crystal & case & theory & remark & energy of the most stable bound configuration located relative to reactants at infinite separation [eV] & E(separated products) − E(most strongly bound state found) [eV] \\
\hline
fluorinated w-ZnO(10$\bar{1}$0) (11.9 F/nm²) & ligand transfer F* + Al(CH3)3 → CH3* + AlF(CH3)2, which hands CH3 to a top Zn atom (originally bonded to 4 F and 1 O; already with 1 CH3 in place of as many F; already 4.5 Å from its original site), 1.34 nm² slab cell & HSE06-D3(BJ)//r²SCAN+rVV10 & not checked against measurements; the surface is metastable, as it has a lower form & -2.26 & 1.86 \\
fluorinated α-phase Al$_2$O$_3$(0001) with 10.2 F per square nanometre & ligand transfer F* + HCl → Cl* + HF, which hands Cl to a top Al atom (originally bonded to 2 O and 2 F), 1.37 nm² slab cell & rev-vdW-DF2//r²SCAN+rVV10 & not checked against measurements; the starting site has a lower form & -0.50 & 0.70 \\
alpha-AlF$_3$ (01$\bar{1}$2), 6-fold coordinated site & ligand transfer F* + BBr3 → Br* + BFBr2, which hands Br to a top Al atom (originally bonded to 6 F), 1.92 nm² slab cell & ωB97M-V//r²SCAN+rVV10 & not checked against measurements & -1.62 & 1.24 \\